Calculated properties

## MgSi23 in Pm-3n
DFT (r2SCAN) results
shear modulus: 49.7 GPa
Young's modulus: 124 GPa
Poisson ratio: 0.24
density: 2.10 g/cm³
hydrostatic bulk modulus: 80.9 GPa
universal anisotropy index: 0.02

## C6H8N10S2Zn in P-1
r2SCAN+rVV10 results
shear modulus: 3.7 GPa
Young's modulus: 10.3 GPa
Poisson ratio: 0.38
density: 1.88 g/cm³
hydrostatic bulk modulus: 13.9 GPa
universal anisotropy index: 5.9

## Zn2B2O5 in P-1
DFT (r2SCAN) results
shear modulus: 44.7 GPa
Young's modulus: 121 GPa
Poisson ratio: 0.35
density: 4.45 g/cm³
hydrostatic bulk modulus: 122 GPa
universal anisotropy index: 2.2

## Sr5InAl2 in I4/mcm
DFT (r2SCAN) results
shear modulus: 13.1 GPa
Young's modulus: 33.3 GPa
Poisson ratio: 0.27
density: 3.28 g/cm³
hydrostatic bulk modulus: 24.2 GPa
universal anisotropy index: 1.1